First-principles data

A neutral As atom on P's site in clean InP(111)A-2×2 (1.80 nm² cell) was studied in ωB97M-V//r2SCAN+rVV10 (remark: r2SCAN+rVV10 missed its lab check), where its segregation energy from layer 6 to a fourfold site in layer 2, negative if favored equals -0.10 eV, its E_seg (layer 6 → layer 2, threefold site), negative if favorable equals -0.20 eV and its fourth-layer segregation energy, referenced to the sixth layer, negative if favourable equals -0.04 eV.